First-principles data

At the DFT-PBEsol level, Co8 Mo1 in I4/mmm shows a calculated band gap of 0.0 eV.
At the DFT-r2SCAN level, Co1 Mo3 in Immm (+1% [001] uniaxial strain) shows a calculated band gap of 0.0 eV.
According to rVV10, Mo3SSe4Te in Cm (-2.4% biaxial strain in the (100) plane) has a calculated band gap of 0.7 eV.
According to HISS, Cs2 Hf1 Na2 Te4 in C222 has a calculated band gap of 3.1 eV.
According to DFT-HSE06, Al1 B3 N4 in P4̄3m (at 4 GPa) has a calculated band gap of 5.0 eV.
At the DFT-PBEsol level, PtRh2Cd in Cmmm (on the lattice of PtRh2Zn) shows a calculated band gap of 0.0 eV.
According to DFT-HSE06, As1 Cu1 Ni1 in P4/nmm (fixed NiZnAs cell) has a calculated band gap of 0.0 eV.
At the OFR2 level, Ga3 Ir1 La1 in Fmm2 shows a calculated band gap of 0.0 eV.